Simulation summary

Compound & Symmetry & Case & Theory & Result & experiment \\
\hline
Sb$_2$O$_5$ & C2/c & - & HSE06 & calculated minimum direct energy gap 2.47 eV; calculated SOC-corrected band gap 2.44 eV; mass density 6.68 g/cm3; energy relative to competing phases -96 meV/atom & density 6.7 g/cm³; Sb2O5 (phase not stated): band gap 3.0 eV (anodic passive film on the metal) \\
SiB2S & I-42d & (100) surface & r2SCAN & surface energy γ 1.25 J m-2 & - \\
IrRuY$_2$ & Fm-3m & (110) surface & r2SCAN & r2SCAN E$_{ads}$(CH$_4$, molecular) -0.25 eV & - \\
Y5Ta2O12 & C2/m & (11-2) surface & r2SCAN & r2SCAN E$_{ads}$(CH$_4$, molecular) -0.21 eV & - \\